Calculations on HfZrGe₂O₈ (#82) with DFT (PBEsol) yield a compression modulus of 230 GPa.